{"compound": "barium zinc silicide (Ba₂Zn₅Si₃)", "space_group": "P4mm, #99", "method": "r2SCAN", "incompressibility [GPa]": 63}